Computed values

Within LDA, Hf$_7$Ga$_2$O$_6$ in No. 12 is found to have a DOS within ~0.4 eV of E$_F$ of 0.291 states/eV per atom.
Within LAK, monoclinic TaMoRu2Ni2Si6 in Cm, No. 8 (+3% [001] uniaxial strain) is found to have a DOS within ~0.4 eV of E$_F$ of 0.319 states/eV per atom.
W6Ru7 in R-3m was studied in r2SCAN, where its DOS within ~0.4 eV of E$_F$ equals 0.969 states/eV per atom, its elastic stiffness constant C$_{11}$ equals 380.1 GPa, its elastic stiffness constant C$_{12}$ equals 370.9 GPa, its elastic stiffness constant C$_{13}$ equals 215.4 GPa, its elastic stiffness constant C$_{33}$ equals 544.1 GPa and its elastic stiffness constant C$_{44}$ equals 89.00 GPa.
Within rVV10, ordered Ta$_{0.25}$Nb$_{0.75}$Fe$_2$ in No. 160 (no spin) is found to have a DOS within ~0.4 eV of E$_F$ of 1.642 states/eV per atom and an E − E$_{FM}$ (reference started ferromagnetic) of 60.79 meV per Fe atom.
NbCr$_5$Mo$_6$ in No. 71 was studied in r2SCAN, where its DOS within ~0.4 eV of E$_F$ equals 0.585 states/eV per atom.
V$_{15}$Cr in No. 65 was studied in LDA, where its DOS within ~0.4 eV of E$_F$ equals 1.563 states/eV per atom.
Within MS-PBEl, W18O49 in P2/m is found to have a DOS within ~0.4 eV of E$_F$ of 0.185 states/eV per atom.
Mg$_2$GdAu in No. 139 was studied in HSE06, where its DOS within ~0.4 eV of E$_F$ equals 0.285 states/eV per atom, its shear modulus (VRH average) equals 28.28 GPa, its isotropic Young's modulus in the Voigt–Reuss–Hill (VRH) scheme equals 73.62 GPa, its highest Gamma-point phonon wavenumber of the calculated cell equals 262.0 cm-1, its highest spin moment of any atom equals 7.324 μ_B and its Poisson's ratio (Hill) equals 0.301.